Computed values

DFT (r2SCAN) gives CuPt₅Si in P4/mmm an ε1 at 633 nm of -9.9 and an imaginary relative permittivity (2nk) at 633 nm of 21. r2SCAN+rVV10 predicts that CdSb₄Se₇ in P-3m1 has a first-neighbor distance r(Sb–Se) of 2.78 Å and a first-neighbor distance r(Cd–Se) of 2.82 Å. DFT (r2SCAN) predicts that Al₃Mg in Pm-3m has a reflectivity at 450 nm of 88 %, a reflectivity at 550 nm of 87 %, a reflectivity at 633 nm of 85 % and a reflectivity at 650 nm of 83 %. r2SCAN+rVV10 predicts that Bi₃Rh₂Ca₃ in Cmcm has an average Bader volume of Ca of 14.9 Å^3, an average Bader volume of Rh of 26.9 Å^3 and an average Bader volume of Bi of 34.1 Å^3. DFT (r2SCAN) gives Co₃Hf₂Sc in P4/mmm an absolute local spin moment on Sc including SOC of 0.27 μ_B, an absolute local spin moment on Hf including SOC of 0.22 μ_B, an absolute local spin moment on Co including SOC of 1.30 μ_B and a total spin moment (SOC included) of 2.12 μB per formula unit. DFT (r2SCAN) predicts that TiTa2Mo5 in I4/mmm has a DOS at EF with SOC of 0.66 per eV per atom. DFT (r2SCAN) gives ordered YIn₀.₅Al₀.₅ in P4/mmm a Drude plasma frequency of 3.50 eV, an rms electron group velocity at EF of 5.10 ×10⁵ m/s, a product of electrical resistivity ρ and carrier mean free path λ of 24.1 ×10⁻¹⁶ Ω m², a lowest plasma frequency ωp of 3.27 eV, a largest intraband plasma frequency of 3.62 eV and a resistivity–mean free path product along the best axis of 23.1 ×10⁻¹⁶ Ω m². DFT (r2SCAN) gives ZnPt₂Ba₃ in Pnma a Drude plasma frequency of 1.52 eV, an rms electron group velocity at EF of 2.41 ×10⁵ m/s, a product of electrical resistivity ρ and carrier mean free path λ of 56.7 ×10⁻¹⁶ Ω m², a lowest plasma frequency ωp of 1.19 eV, a largest intraband plasma frequency of 1.88 eV and a resistivity–mean free path product along the best axis of 40.2 ×10⁻¹⁶ Ω m². DFT (r2SCAN) gives PbAgTb in P6₃mc a λ_dip (reflectance) of 420 nm and a dip reflectivity R_dip of 48 %. DFT (r2SCAN) predicts that FeCoPt2 in P4/mmm has an elastic modulus c11 of 290 GPa, an elastic modulus c12 of 207 GPa, an elastic modulus c13 of 170 GPa, an elastic modulus c33 of 331 GPa, an elastic modulus c44 of 117 GPa and an elastic modulus c66 of 180 GPa. DFT (r2SCAN) gives PtNi₂Sc₈ in C2/m a first-neighbor distance r(Sc–Ni) of 2.50 Å and a first-neighbor distance r(Sc–Pt) of 2.78 Å. DFT (r2SCAN) predicts that Sn₂AuIrLa in P2₁/m has an ε1 at 633 nm of -1.4 and an imaginary relative permittivity (2nk) at 633 nm of 13. DFT (r2SCAN) gives Sc2Mg2Rh in I4/mmm a cell volume per atom of 20.6 A^3/atom. DFT (r2SCAN) gives LaY2Pt2 in P4/mbm a ⟨q_Bader⟩(La) of 0.81 e, a ⟨q_Bader⟩(Y) of 1.65 e and a ⟨q_Bader⟩(Pt) of -2.06 e. DFT (r2SCAN) gives HfZrCTe in P63mc an average Bader volume of Hf of 13.3 Å^3, an average Bader volume of Zr of 13.8 Å^3, an average Bader volume of C of 15.7 Å^3 and an average Bader volume of Te of 28.8 Å^3. DFT (r2SCAN) gives Cu₅Ba₂Si₄ in C2/m a DOS at EF of 0.31 per eV per atom.